With r2SCAN molecular dynamics, we obtain for the recoil ejection of O(CH3) from the surface of α-cristobalite SiO2(101) with 4.9 OCH3 per nm² (kick along the outward normal to the group O(CH3) as a whole, which has 1 O-Si bond to the surface and whose O lies 1.83 Å below the highest atom, 1.63 nm² cell at 0 K, one trajectory after a recoil of 7.224 eV) a greatest force pulling the O(CH3) back of 4.87 eV/Å, a rise of the O(CH3) at the greatest force of 0.500 Å, an angle of its flight from the normal (as the O(CH3) comes clear) of 58 degrees, a kinetic energy of its lateral motion (as the O(CH3) comes clear) of 0.44 eV, a kinetic energy of its rotation and vibration (as the O(CH3) comes clear) of 0.06 eV and a kinetic energy of the slab (as the O(CH3) comes clear) of 0.76 eV.